With HSE06, we obtain for As4Ge2MgZn (Pc) a lowest ω_opt(Γ) (< 0 if imaginary) of 55.34 1/cm.

When Co3Ta (Pm-3m) is measured, a = 3.61 Å (α cP4) and the density is 12.25 g/cm³ (α, Cu3Au type, X-ray density, metastable phase, X-ray diffraction). With r2SCAN, we obtain for gamma′-Co3Ta a cell parameter a of 3.600 Å, a mass per unit volume of 12.73 g/cm³, an average nearest-neighbor distance of 2.546 Å, a d_min(Ta–first shell) of 2.546 Å and a maximum distance from Ta to its first-shell neighbors of 2.546 Å.